Calculated properties

1. YGa6 (space group Pm-3m): r²SCAN calculated band gap 0.0 eV
2. B2NP (space group P3m1): revTPSS (remark: doubtful: the gap is so narrow that the bands may be crossed or inverted) calculated band gap 0.1 eV